Task: estimate the r²SCAN+rVV10 result for C12H24CaCl2N6O7 (space group C2).
Answer: incompressibility 18 GPa